Computed values

LDA gives CeCo₂P₂ (I4/mmm) a net moment of 0.24 μB per atom.
GGA-PBEsol predicts that TiCo2In (Fm-3m) has a net moment of 0.26 μB per atom.
AM05+U+SOC predicts that CaMnS₂O₈ (C2/m) (at the lattice parameters of CaCoS₂O₈) has a net moment of 0.42 μB per atom.
MVS gives MnCoPtNi (Pmmm) (+0.75% biaxial strain in the (001) plane) a net moment of 1.72 μB per atom.
GGA-PBEsol predicts that Co₄Ti₃Fe (Im3̄m) (at the lattice parameters of Co₄Mn₃Fe) has a net moment of 0.49 μB per atom.
GGA-PBEsol gives PbRuTeO6 (P312) (-1% biaxial strain in the (0001) plane) a net moment of 0.22 μB per atom.
HSE predicts that perovskite-type SmRh₃B has a net moment of 0.85 μB per atom.
GGA-PBEsol gives HfZr₂Co₆Sn₃ (Immm) a net moment of 0.50 μB per atom.
BEEF-vdW gives FeCoSn₄ (I422) a net moment of 0.40 μB per atom.
LDA gives BaIrF₆ (R3̄m) a net moment of 0.12 μB per atom.
r²SCAN gives L12-ordered Pt₃Ni (shear strain of +2.25% between the [110] and [001] directions) a net moment of 0.42 μB per atom.
WC predicts that infinite-layer LaNiO₂ ((100) plane strained biaxially by -3%, remaining dimensions unchanged) has a net moment of 0.00 μB per atom.
HSE gives Ba₃NiO₄ (R3̄c) ([112̄0] axis strained uniaxially by +1.2%) a net moment of 0.25 μB per atom.
LDA predicts that FeAl (Imma) ((001) plane strained biaxially by +3%, remaining dimensions unchanged) has a net moment of 0.93 μB per atom.
PBEsol+U gives MgVO₂ (C2/m) ([100] axis strained uniaxially by +2%) a net moment of 0.00 μB per atom.
r²SCAN gives CrGaNbVO₈ (Cm) a net moment of 0.25 μB per atom.